First-principles data

tetragonal K2PoI6 [P42/m]
functional: r2SCAN+rVV10
magnetic moment: 0.00 μB/atom

KZnAs [P-6m2]
functional: r2SCAN+rVV10
formation energy: -0.58 eV/atom

Y2SiBr2 [R-3m]
functional: r2SCAN+rVV10
ρ: 4.26 g/cc
decomposition energy (negative if stable): -28 meV/atom
atomisation energy per atom: 4.90 eV/atom

cubic Os2VAl [Fm-3m]
functional: r²SCAN
atomic volume: 13.5 Å³/atom

orthorhombic YBiS3 [Pnma]
functional: r2SCAN+rVV10
atomic volume: 23.1 Å³/atom

CsAuBr4 [P21/c]
functional: PBE
magnetic moment: 0.00 μB/atom

rhombohedral AgTaCl6 [R-3]
functional: r2SCAN+rVV10
atomic volume: 24.0 Å³/atom

Sr2MnCd2As2O2 [I4/mmm]
functional: r²SCAN
magnetic moment: 0.00 μB/atom

CuAl4P3S2 [I-4m2]
functional: r2SCAN+rVV10
calculated dE_g/d ln V: 0.87 eV
pressure derivative of the band gap: -9.6 meV per GPa
calculated hydrostatic deformation potential of the lowest direct gap (dE_g^dir/dlnV): 0.17 eV

tetragonal vanadium(V) oxide [I41]
functional: r2SCAN+U
magnetic moment: 0.00 μB/atom

monoclinic Cs2Zn3TeS3 [C2/m]
functional: r2SCAN+rVV10
formation energy: -1.02 eV/atom

TaMoO4 [I41md]
functional: r2SCAN+U
maximum local magnetic moment: 1.69 Bohr magnetons
magnetization: 0.00 T
FM stabilisation energy against the most favourable competing order: -9 meV per magnetic atom